Computed values

a collision-limit estimate on r²SCAN-D4//PBE0-D3(BJ) run on gas-phase reaction V(NtBu)H3 → V(NtBu)H2 + H (remark: not checked against measurements) finished: common logarithm of an upper bound on the high-pressure-limit rate constant in s⁻¹ at 200 °C = -9.1, common logarithm of an upper bound on the high-pressure-limit rate constant in s⁻¹ at 300 °C = -4.4, common logarithm of an upper bound on the high-pressure-limit rate constant in s⁻¹ at 400 °C = -1.2
a collision-limit estimate on PBE0-D3(BJ) run on gas-phase reaction GaBr3(py) → GaBr3 + pyridine, py: pyridine (remark: not checked against measurements) finished: common logarithm of an upper bound on the high-pressure-limit rate constant in s⁻¹ at 200 °C = 2.9, common logarithm of an upper bound on the high-pressure-limit rate constant in s⁻¹ at 300 °C = 5.5, common logarithm of an upper bound on the high-pressure-limit rate constant in s⁻¹ at 400 °C = 7.3
a collision-limit estimate on r²SCAN-D4//PBE0-D3(BJ) run on the gas-phase reaction AlMe2(Me-amd) → AlMe(Me-amd) + Me, Me-amd: N,N'-dimethylacetamidinato (remark: not checked against measurements) finished: common logarithm of an upper bound on the high-pressure-limit rate constant in s⁻¹ at 200 °C = -17.8, common logarithm of an upper bound on the high-pressure-limit rate constant in s⁻¹ at 300 °C = -11.4, common logarithm of an upper bound on the high-pressure-limit rate constant in s⁻¹ at 400 °C = -7.0
a collision-limit estimate on ωB97M-V//PBE0-D3(BJ) run on gas-phase reaction PH2F → PH2 + F (remark: not checked against measurements) finished: common logarithm of an upper bound on the high-pressure-limit rate constant in s⁻¹ at 200 °C = -34.9, common logarithm of an upper bound on the high-pressure-limit rate constant in s⁻¹ at 300 °C = -25.8, common logarithm of an upper bound on the high-pressure-limit rate constant in s⁻¹ at 400 °C = -19.5
a collision-limit estimate on ωB97M-V//PBE0-D3(BJ) run on gas-phase reaction Ga(vinyl)Cl2 → GaCl2 + vinyl (remark: not checked against measurements) finished: common logarithm of an upper bound on the high-pressure-limit rate constant in s⁻¹ at 200 °C = -19.1, common logarithm of an upper bound on the high-pressure-limit rate constant in s⁻¹ at 300 °C = -12.5, common logarithm of an upper bound on the high-pressure-limit rate constant in s⁻¹ at 400 °C = -7.8
a collision-limit estimate on ωB97M(2)//PBE0-D3(BJ) run on gas-phase reaction In(OtBu)3 → In(OtBu)2 + OtBu (remark: not checked against measurements) finished: common logarithm of an upper bound on the high-pressure-limit rate constant in s⁻¹ at 200 °C = -14.4, common logarithm of an upper bound on the high-pressure-limit rate constant in s⁻¹ at 300 °C = -8.2, common logarithm of an upper bound on the high-pressure-limit rate constant in s⁻¹ at 400 °C = -3.9
a collision-limit estimate on ωB97M(2)//PBE0-D3(BJ) run on gas-phase reaction AsH2(NHMe) → AsH2 + NHMe (remark: not checked against measurements) finished: common logarithm of an upper bound on the high-pressure-limit rate constant in s⁻¹ at 200 °C = -9.7, common logarithm of an upper bound on the high-pressure-limit rate constant in s⁻¹ at 300 °C = -4.8, common logarithm of an upper bound on the high-pressure-limit rate constant in s⁻¹ at 400 °C = -1.4
a collision-limit estimate on ωB97M-V//PBE0-D3(BJ) run on gas-phase reaction Te(nPr)2 → Te(nPr) + nPr (remark: not checked against measurements) finished: common logarithm of an upper bound on the high-pressure-limit rate constant in s⁻¹ at 200 °C = -3.3, common logarithm of an upper bound on the high-pressure-limit rate constant in s⁻¹ at 300 °C = 0.9, common logarithm of an upper bound on the high-pressure-limit rate constant in s⁻¹ at 400 °C = 3.8
a collision-limit estimate on PBE0-D3(BJ) run on the gas-phase reaction AlH3(C2H4) → AlH3 + C2H4 (remark: not checked against measurements) finished: common logarithm of an upper bound on the high-pressure-limit rate constant in s⁻¹ at 200 °C = 10.5, common logarithm of an upper bound on the high-pressure-limit rate constant in s⁻¹ at 300 °C = 11.5, common logarithm of an upper bound on the high-pressure-limit rate constant in s⁻¹ at 400 °C = 12.1
a collision-limit estimate on CCSD(T)//PBE0-D3(BJ) run on the gas-phase reaction InMe2I → InMeI + Me (remark: not checked against measurements) finished: common logarithm of an upper bound on the high-pressure-limit rate constant in s⁻¹ at 200 °C = -10.0, common logarithm of an upper bound on the high-pressure-limit rate constant in s⁻¹ at 300 °C = -5.1, common logarithm of an upper bound on the high-pressure-limit rate constant in s⁻¹ at 400 °C = -1.6
a collision-limit estimate on ωB97M(2)//PBE0-D3(BJ) run on gas-phase reaction [MnI2]2 → 2 MnI2 (remark: not checked against measurements; a ground state's spin is unsure) finished: common logarithm of an upper bound on the high-pressure-limit rate constant in s⁻¹ at 200 °C = 2.0, common logarithm of an upper bound on the high-pressure-limit rate constant in s⁻¹ at 300 °C = 4.9, common logarithm of an upper bound on the high-pressure-limit rate constant in s⁻¹ at 400 °C = 6.9
a collision-limit estimate on ωB97M(2)//PBE0-D3(BJ) run on the gas-phase reaction P(NEt2)3 → P(NEt2)2 + NEt2 (remark: not checked against measurements) finished: common logarithm of an upper bound on the high-pressure-limit rate constant in s⁻¹ at 200 °C = -9.8, common logarithm of an upper bound on the high-pressure-limit rate constant in s⁻¹ at 300 °C = -4.4, common logarithm of an upper bound on the high-pressure-limit rate constant in s⁻¹ at 400 °C = -0.6
a collision-limit estimate on CCSD(T)//PBE0-D3(BJ) run on gas-phase reaction Si(NMe2)3(OEt) → Si(NMe2)2(OEt) + NMe2 (remark: not checked against measurements) finished: common logarithm of an upper bound on the high-pressure-limit rate constant in s⁻¹ at 200 °C = -25.9, common logarithm of an upper bound on the high-pressure-limit rate constant in s⁻¹ at 300 °C = -17.8, common logarithm of an upper bound on the high-pressure-limit rate constant in s⁻¹ at 400 °C = -12.1
a collision-limit estimate on CCSD(T)//PBE0-D3(BJ) run on gas-phase reaction Sc(MeCp)3 → Sc(MeCp)2 + MeCp (remark: not checked against measurements) finished: common logarithm of an upper bound on the high-pressure-limit rate constant in s⁻¹ at 200 °C = -13.4, common logarithm of an upper bound on the high-pressure-limit rate constant in s⁻¹ at 300 °C = -7.3, common logarithm of an upper bound on the high-pressure-limit rate constant in s⁻¹ at 400 °C = -3.1
a collision-limit estimate on ωB97M-V//PBE0-D3(BJ) run on gas-phase reaction ZnMe(OEt) → ZnMe + OEt (remark: not checked against measurements; unsure, as CCSD(T) disagrees) finished: common logarithm of an upper bound on the high-pressure-limit rate constant in s⁻¹ at 200 °C = -21.5, common logarithm of an upper bound on the high-pressure-limit rate constant in s⁻¹ at 300 °C = -14.6, common logarithm of an upper bound on the high-pressure-limit rate constant in s⁻¹ at 400 °C = -9.7
a collision-limit estimate on CCSD(T)//PBE0-D3(BJ) run on gas-phase reaction IrCp(vtms)(CO) → IrCp(CO) + SiMe3(vinyl), vtms: vinyltrimethylsilane (remark: not checked against measurements; a ground state's spin is unsure) finished: common logarithm of an upper bound on the high-pressure-limit rate constant in s⁻¹ at 200 °C = -8.5, common logarithm of an upper bound on the high-pressure-limit rate constant in s⁻¹ at 300 °C = -3.3, common logarithm of an upper bound on the high-pressure-limit rate constant in s⁻¹ at 400 °C = 0.3
a collision-limit estimate on CCSD(T)//PBE0-D3(BJ) run on the gas-phase reaction SnMe2Cl2 → SnMeCl2 + Me (remark: not checked against measurements) finished: common logarithm of an upper bound on the high-pressure-limit rate constant in s⁻¹ at 200 °C = -13.2, common logarithm of an upper bound on the high-pressure-limit rate constant in s⁻¹ at 300 °C = -7.7, common logarithm of an upper bound on the high-pressure-limit rate constant in s⁻¹ at 400 °C = -3.8
a collision-limit estimate on CCSD(T)//PBE0-D3(BJ) run on gas-phase reaction MgCp(OSiMe3) → MgCp + OSiMe3 (remark: not checked against measurements) finished: common logarithm of an upper bound on the high-pressure-limit rate constant in s⁻¹ at 200 °C = -35.4, common logarithm of an upper bound on the high-pressure-limit rate constant in s⁻¹ at 300 °C = -25.8, common logarithm of an upper bound on the high-pressure-limit rate constant in s⁻¹ at 400 °C = -19.1
a collision-limit estimate on CCSD(T)//PBE0-D3(BJ) run on gas-phase reaction SnMe3Et → SnMe3 + Et (remark: not checked against measurements) finished: common logarithm of an upper bound on the high-pressure-limit rate constant in s⁻¹ at 200 °C = -11.3, common logarithm of an upper bound on the high-pressure-limit rate constant in s⁻¹ at 300 °C = -5.9, common logarithm of an upper bound on the high-pressure-limit rate constant in s⁻¹ at 400 °C = -2.2
a collision-limit estimate on PBE0-D3(BJ) run on gas-phase reaction WF5(OH) → WF4(OH) + F (remark: not checked against measurements) finished: common logarithm of an upper bound on the high-pressure-limit rate constant in s⁻¹ at 200 °C = -32.8, common logarithm of an upper bound on the high-pressure-limit rate constant in s⁻¹ at 300 °C = -24.1, common logarithm of an upper bound on the high-pressure-limit rate constant in s⁻¹ at 400 °C = -18.0
a collision-limit estimate on PBE0-D3(BJ) run on the gas-phase reaction Hf(NMe2)2(OiPr)2 → Hf(NMe2)2(OiPr) + OiPr (remark: not checked against measurements) finished: common logarithm of an upper bound on the high-pressure-limit rate constant in s⁻¹ at 200 °C = -34.1, common logarithm of an upper bound on the high-pressure-limit rate constant in s⁻¹ at 300 °C = -24.7, common logarithm of an upper bound on the high-pressure-limit rate constant in s⁻¹ at 400 °C = -18.1
a collision-limit estimate on ωB97M-V//PBE0-D3(BJ) run on gas-phase reaction W(CO)5(N2) → W(CO)4(N2) + CO (remark: not checked against measurements) finished: common logarithm of an upper bound on the high-pressure-limit rate constant in s⁻¹ at 200 °C = -1.1, common logarithm of an upper bound on the high-pressure-limit rate constant in s⁻¹ at 300 °C = 2.3, common logarithm of an upper bound on the high-pressure-limit rate constant in s⁻¹ at 400 °C = 4.7
a collision-limit estimate on r²SCAN-D4//PBE0-D3(BJ) run on the gas-phase reaction SnH3(NMe2) → SnH3 + NMe2 (remark: not checked against measurements) finished: common logarithm of an upper bound on the high-pressure-limit rate constant in s⁻¹ at 200 °C = -6.0, common logarithm of an upper bound on the high-pressure-limit rate constant in s⁻¹ at 300 °C = -1.7, common logarithm of an upper bound on the high-pressure-limit rate constant in s⁻¹ at 400 °C = 1.2
a collision-limit estimate on CCSD(T)//PBE0-D3(BJ) run on gas-phase reaction Si(SiH3)Cl3 → SiCl3 + SiH3 (remark: not checked against measurements) finished: common logarithm of an upper bound on the high-pressure-limit rate constant in s⁻¹ at 200 °C = -17.2, common logarithm of an upper bound on the high-pressure-limit rate constant in s⁻¹ at 300 °C = -11.0, common logarithm of an upper bound on the high-pressure-limit rate constant in s⁻¹ at 400 °C = -6.6